Simulation summary

compound & system & functional & remark & result \\
\hline
Cr single atom + V_Se(top) in free-standing 1T-PtSe₂ monolayer & - & r2SCAN+rVV10 & this method missed its lab check & relative energy of the permeation transition state (reference: isolated atom) -1.49 eV; energy at the through-sheet saddle point with respect to bulk chromium 2.25 eV; energy of the penetration transition state referenced to the adatom on the pristine sheet 0.19 eV \\
am-SiO₂ with a surface OH concentration of 4.1 per nm² & In atom (bonded to 3 O of the surface) of the adsorbed product of the step O-H* + (O)2InMe* → (O)3In* + CH4 (earlier: InMe3 binds at O-H and loses Me as CH4, then the grafted group loses Me as CH4 to another O-H), 0.69 nm⁻² coverage & r2SCAN on r2SCAN+rVV10 geometries & one small patch, and a learned potential made the glass; the surface is metastable, as it has a lower form; the product may have lower forms & ground-state Bader charge of In 1.90 e; In Bader charge (core-hole state, incl. hole charge) 2.35 e; adsorbate's uptake of Bader electrons in response to core ionisation (overstates the charge transfer) 0.55 \\